First-principles data

## Fe5Co2Al7 in P2/m, #10
r2SCAN results
heat of formation: -0.29 eV atom⁻¹

## CuTe2Cl in Pcca, #54
optB86b-vdW results
heat of formation: -0.32 eV atom⁻¹

## Fe5AgSe2 in Amm2, #38
r²SCAN+rVV10 results
heat of formation: 0.00 eV atom⁻¹

## Th2MnCoC2H2 in P42/mnm
r2SCAN results
heat of formation: -0.35 eV atom⁻¹

## ZnFe2GeN4 in Pc, #7
r2SCAN results
heat of formation: -0.22 eV atom⁻¹

## Mn2Ag in I4/mmm, #139
r2SCAN results
heat of formation: -0.03 eV atom⁻¹

## TiMn3RuP4 in P21/m, #11
r²SCAN+rVV10 results
heat of formation: -0.69 eV atom⁻¹

## Na2YBe2Ni7Al12O36 in Pm, #6
r2SCAN results
heat of formation: -2.41 eV atom⁻¹

## Ni5SiB2 in I4/mcm
r2SCAN results
heat of formation: -0.36 eV atom⁻¹

## CuAuSe in Cmme
r²SCAN+rVV10 results
heat of formation: 0.03 eV atom⁻¹

## NaLiHgO2 in Cccm, #66
r2SCAN results
heat of formation: -1.30 eV atom⁻¹

## Li2Se in C2/m, #12
r2SCAN results
heat of formation: -1.39 eV atom⁻¹
experimental value: Li2Se (Fm-3m): formation enthalpy = -401.8 kJ/mol, or -1.388 eV/atom

## Mn4IrPt2Ga in I-4m2
r2SCAN results
heat of formation: -0.49 eV atom⁻¹

## NaTa3O5F in Immm
r2SCAN results
heat of formation: -2.75 eV atom⁻¹

## Ca3Ag4Au3 in P21/m, #11
r2SCAN results
heat of formation: -0.51 eV atom⁻¹

## Y3TiO6 in Cmmm, #65
r²SCAN+U results
heat of formation: -3.49 eV atom⁻¹

## LaGaWO6 in P-31c, #163
r2SCAN results
heat of formation: -2.71 eV atom⁻¹

## CuHfO3 in P-1, #2
r2SCAN results
heat of formation: -2.44 eV atom⁻¹

## C5H4 in Pm, #6
r²SCAN+rVV10 results
heat of formation: -0.07 eV atom⁻¹

## CsZr3F13 in R-3m, #166
r²SCAN+rVV10 results
heat of formation: -3.97 eV atom⁻¹

## VSb2Se7 in P-1, #2
r²SCAN+rVV10 results
heat of formation: -0.36 eV atom⁻¹

## ZnSiP2 in P-4m2, #115, spin polarization neglected
r²SCAN+rVV10 results
heat of formation: -0.35 eV atom⁻¹
experimental value: ZnSiP2 (I-42d): formation enthalpy = -123.9 kJ/mol

## Nb in Im-3m
r2SCAN results
heat of formation: 0.00 eV atom⁻¹

## Y2AgCuO4 in R-3m, #166
r2SCAN results
heat of formation: -2.54 eV atom⁻¹